First-principles data

| Formula | Symmetry | System | Functional | Remark | Computed smallest direct gap [eV] |
|---|---|---|---|---|---|
| BaSn2Te3 | P-3m1 | on the lattice of SrSn2Te3 | HSE06 hybrid DFT | - | 1.058 |
| Br2 Ca1 Cl4 Sb1 Tl1 | C2, #5 | - | CAM-B3LYP | - | 6.523 |
| S2 Se1 Te1 Zn4 | Amm2, #38 | - | HSE06 hybrid DFT | - | 1.754 |
| CdAs$_{2}$O$_{6}$ (cadmium metaarsenate) | P$\bar{3}$1m, #162 | on the lattice of MgAs2O6 | r2SCAN meta-GGA | doubtful: two programs disagree under PBEsol | 4.102 |
| RbCsAg3AuSb2 | Cm | - | r2SCAN meta-GGA | - | 1.010 |
| P3 Pb1 Sb1 Sn2 Zn1 | P1, #1 | +1% biaxial strain in the (100) plane, other dimensions held | SOGGA11-X | - | 2.506 |
| Hg1 Mg1 S4 Zn2 | P$\bar{4}$m2, #115 | - | DFT (PBEsol) | - | 1.286 |
| Al8NP7 | P-4m2 | - | evGW0@r2SCAN | - | 1.789 |